Formula; Symmetry; expt.; Method; Theoretical band gap [eV]
tetragonal Ge1 Mg1 Rh1; P4/nmm; -; r²SCAN; 0.00
white P; P-1; band gap 1.9 eV (fibrous red phosphorus); DD-r2SCANH; 4.37